LiLuGe2O6 (space group P-31c), gap: HSE06, wavelength: 589, thickness: 500
functional: r2SCAN with independent particles and HSE06's gap, at 589 nm
refractive index at 589 nm (for photon energies below the direct gap): 1.90
Δn at 589 nm (for hν < direct E_g): 0.025

pyrargyrite Ag3SbS3 (space group R3c), gap: HSE06, wavelength: 589, thickness: 500
functional: r2SCAN+rVV10 with independent particles and HSE06's gap, at 589 nm
refractive index at 589 nm (for photon energies below the direct gap): 3.27
Δn at 589 nm (for hν < direct E_g): 0.213

NaSb4F13 (space group P1), gap: HSE06, wavelength: 589, thickness: 500
functional: r2SCAN+D3 with independent particles and HSE06's gap, at 589 nm
refractive index at 589 nm (for photon energies below the direct gap): 1.67
Δn at 589 nm (for hν < direct E_g): 0.075

Tl2HgZnF6 (space group R-3), gap: HSE06, wavelength: 589, thickness: 500
functional: r2SCAN with independent particles and HSE06's gap, at 589 nm
refractive index at 589 nm (for photon energies below the direct gap): 1.86
Δn at 589 nm (for hν < direct E_g): 0.003

Rb2CaH4 (space group I4/mmm), gap: HSE06, wavelength: 589, thickness: 500
functional: r2SCAN with independent particles and HSE06's gap, at 589 nm
refractive index at 589 nm (for photon energies below the direct gap): 1.68
Δn at 589 nm (for hν < direct E_g): 0.004

LiReO4 (space group P3_121), gap: HSE06, wavelength: 589, thickness: 500
functional: r2SCAN with independent particles and HSE06's gap, at 589 nm
refractive index at 589 nm (for photon energies below the direct gap): 1.80
Δn at 589 nm (for hν < direct E_g): 0.008

FeS2O6F2 (space group C2), gap: HSE06, wavelength: 589, thickness: 500
functional: r2SCAN+U with independent particles and HSE06's gap, at 589 nm
refractive index at 589 nm (for photon energies below the direct gap): 1.57
Δn at 589 nm (for hν < direct E_g): 0.047

tetragonal CsPb2Br5, gap: HSE06, wavelength: 589, thickness: 500
functional: r2SCAN+rVV10 with independent particles and HSE06's gap, at 589 nm
refractive index at 589 nm (for photon energies below the direct gap): 2.25
Δn at 589 nm (for hν < direct E_g): 0.100